cubic barium sulfide (100)/cubic lead telluride (100) interface; r2SCAN+rVV10; work of separation: 0.704 J/m²; shortest distance across: 3.14 Å; interface dipole: -1.56 eV
cubic sodium selenide (111)/cubic magnesium stannide (111) interface; r2SCAN+rVV10; work of separation: 0.876 J/m²; shortest distance across: 2.69 Å; interface dipole: -1.65 eV
Fm-3m NaCl(110) on Ia-3 Pr2O3(110); r2SCAN+rVV10; work of separation: 0.866 J/m²; shortest distance across: 2.24 Å; interface dipole: 1.15 eV
orthorhombic yttrium fluoride (010) on orthorhombic tetraindium tritelluride (010); r2SCAN+rVV10 with HSE06 band edges; valence offset (film less substrate): -6.23 eV; conduction offset (film less substrate): 3.62 eV
rhombohedral alumina(011̄2) on tetragonal strontium orthotitanate (110); r2SCAN+rVV10 with HSE06 band edges; valence offset (film less substrate): -0.643 eV; conduction offset (film less substrate): 4.02 eV
film of hafnium(0001) on anti-rutile-structured dititanium nitride (110); r2SCAN+rVV10; work of separation: 3.57 J/m²; work of adhesion (at most twice the metal's surface energy): 3.57 J/m²; contact angle: 49.6 degrees; spacing: 1.75 Å
HgₓZn₁₋ₓTe (x = 0.5625)/MgS₁₋ₓSeₓ (x = 0.8125) heterostructure, strained to GaSb (001); HSE06 with spin–orbit coupling; electron barrier from the first layer into the second: 0.917 eV; hole barrier from the first layer into the second: 1.92 eV; calculated first layer's gap: 0.539 eV; calculated second layer's gap: 3.38 eV
film of tin(100) on rock salt-structured tantalum carbide (001); r2SCAN+rVV10; work of separation: 1.19 J/m²; work of adhesion (at most twice the metal's surface energy): 1.19 J/m²; contact angle: 0 degrees; spacing: 2.74 Å